Calculated properties

crystal	space group	system	method	remark	result
the reaction cyclo[CH2CH2CH2CHCH]* → cyclo[CH2CH2CHCHCH]* + H* on Al-terminated Al3Ti(110)	-	-	r2SCAN+rVV10//rev-vdW-DF2	not checked against measurements	energy of reaction with all species adsorbed separately 0.26 eV
hydroxylated hexagonal La2O3(0001), with 10.0 OH per nm²	-	reaction aniline → NHPh* + H* (by N-H scission), 1.20 nm² cell, gas at 10 Pa	transition-state theory on optB88-vdW//r2SCAN+rVV10	r2SCAN+rVV10 missed its lab check on sticking probabilities; includes a rearrangement of the surface; the slab has a lower form; the surface has many forms, and lower ones may exist; with estimated vibrations	log10[k(250 °C)/s⁻¹] for the adsorbed precursor state reacting 9.8
wurtzite Al₀.₆₇Sc₀.₃₃N containing 8.33 at.% yttrium relative to total cations	-	(0001) film, biaxial strain ε = 0%, one quasi-random cation arrangement in an Al₂₈Sc₁₆Y₄N₄₈ cell	r2SCAN+rVV10	-	mean BEC of N perpendicular to c -2.83 e; mean Z*_zz of N (z ∥ c) -2.97 e
vapor-phase BO(OH) splitting into neutral BO and OH fragments	-	-	PBE0-D3(BJ)//ωB97X-D3(BJ)	not checked against measurements	bond dissociation energy D_0 6.05 eV
Mg-substituted polar orthorhombic HfO₂ with Mg on 9.38% of cation sites and 4.69% of the O sites vacant to compensate it	-	at zero stress, single quasirandom Hf₂₉Mg₃O₆₁ supercell without domain walls, tensor axes: 1 long axis, 3 along P (P = 0 in fluorite)	r2SCAN+rVV10	not checked against measurements	second-order elastic constant C44 67 GPa; second-order elastic constant C55 65 GPa; second-order elastic constant C66 96 GPa
HfSi	Pnma	Hf-Si divacancy	RPBE	the same calculation in r2SCAN missed its lab check on diffusion in compounds	effective formation energy at 300 °C and exact stoichiometry 3.44 eV
bare Mo(110)	-	reaction SiH3(NiPr2) → SiH2(NiPr2)* + H* (SiH3(NiPr2) = (diisopropylamino)silane) at a full inhibitor layer of butanethiol (bound by BuSH → C4H9S* + ½ H2; 5.9 per nm²), less one molecule per cell,, 1.54 nm² cell, gas at 10 Pa	transition-state theory on optB88-vdW//r2SCAN+rVV10	not checked against measurements; from a constrained structure, not a true saddle; the top may be a constrained point on the way into the layer; with estimated vibrations	Arrhenius activation energy for reaction from the adsorbed state (250 °C) 1.29 eV; log10[k(250 °C)/s⁻¹] for the adsorbed precursor state reacting -0.3; log10 of the reaction probability per impingement at T = 250 °C -12.8
hydrogenated amorphous silicon nitride (SiN:H) with 20% H (modelled as Si44N62H26)	-	one CH4 molecule, at one cell's bottleneck, in a ring of 6 Si and 6 N atoms, centred 1.58 Å from the nearest atom of the undisturbed glass, closest contact H to H 1.75 Å	PBE0-D3(BJ) on r2SCAN+rVV10 geometries	not checked against measurements; the glass is a bond-switching model	permeation activation energy E_P (maximum along the most favorable pathway through the glass, measured from the free gas) 4.07 eV; activation energy for diffusion, from the most stable site to the top of the easiest path through the glass 3.71 eV
vacant O site with 2 N occupying 2 adjacent O sites, near the amorphous HfO₂/amorphous In₂O₃ interface	-	z = 2.0 Å into amorphous HfO₂, with z = 0 at interface 1	HISS	one site in one model; the same calculation in HSE06 missed its lab check	defect level (+2/0) above E_V of a-In₂O₃ 2.75 eV
clean W(110)	-	reaction MoCl5 → MoCl4* + Cl* at a full inhibitor layer of pentanenitrile (bound by BuCN → C5H8N* + ½ H2; 2.7 per nm²), less one molecule per cell,, surface cell area 1.48 nm²	rev-vdW-DF2//r2SCAN+rVV10	not checked against measurements; from a constrained structure, not a true saddle	transition-state energy relative to the separated reactants -4.56 eV; change in transition-state energy due to the inhibitor (inhibited − uninhibited, most favorable site on each) 1.58 eV
amorphous multicomponent oxide with In, Ga and Zn cations in a mole ratio of 1:4:1	-	In atom (neighbours O at 2.03, 2.12, 2.24 and 2.25 Å; nearest metal Ga at 3.11 Å; 1.9 Å from the defect) at an O vacancy (charge +1; the missing O was bonded to 1 In and 1 Ga; nearest metals Ga at 1.9 Å, In at 1.9 Å, Ga at 2.7 Å, Zn at 3.0 Å and Ga at 3.6 Å)	DFT-r2SCAN	not checked against measurements; a learned potential made the glass; this method's Ga and In couplings were 30 to 70% too small in two measured radicals; the isotropic part lacks core polarization; this form is never the stable one in HSE06	a_iso(¹¹⁵In) 1690 MHz; ¹¹⁵In HFCC (smallest-magnitude principal component) 1629 MHz; ¹¹⁵In A-tensor principal value (middle by absolute value) 1632 MHz; principal hyperfine parameter A_ii of ¹¹⁵In (largest in magnitude) 1808 MHz
Li–Kr pair (neutral atoms, isolated)	-	lowest-energy electronic solution found, vs. two non-interacting atoms	scalar-relativistic Hartree-Fock	not checked against measurements	energy relative to the separated atoms at R = 1.4 Å 8.651 eV; energy relative to the separated atoms at R = 1.5 Å 6.014 eV; energy relative to the separated atoms at R = 1.6 Å 4.183 eV; energy relative to the separated atoms at R = 1.8 Å 2.058 eV; energy relative to the separated atoms at R = 2 Å 1.069 eV; energy relative to the separated atoms at R = 2.2 Å 0.616 eV
2H-WSe2	P63/mmc	interstitial P	DFT-HSE06	a lower state may be missing; this method missed its lab check	max. stable charge state q 0.00 e; lowest stable charge state -1 e
wz-GaN:Ca,Si with 4.17% Ca and 4.17% Si as percentages of all cation sites	-	zero stress, one Ga₄₄Ca₂Si₂N₄₈ special quasirandom structure (SQS), single-domain	DFT-r2SCAN	the same calculation in r2SCAN+rVV10 missed its lab check	piezoelectric strain coefficient d33 2.8 pm/V; piezoelectric strain coefficient d31 -1.4 pm/V; piezoelectric strain coefficient d15 -3.3 pm/V; d33,f (clamped film, along c) 2.03 pm/V
I-exchanged Si(100)-(2×1):H (one H per dimer atom) with 1.7 H per nm² converted to I	-	reaction H(surface) + 1/2 I2(g) → I(surface) + 1/2 H2(g), 1.18 nm² supercell	RPBE//r2SCAN+rVV10	r2SCAN+rVV10 missed its lab check on metals	avg. reaction energy, zero to current coverage -0.72 eV
reaction Ni(EtCp)2* → Ni(EtCp)* + (EtCp)* on Al/Ni-terminated NiAl(110)	-	-	RPBE//rev-vdW-DF2	the saddle is mainly another motion than the bond's breaking; the reactant is unbound in this method, so this means little	transition-state energy relative to the adsorbed reactant 1.16 eV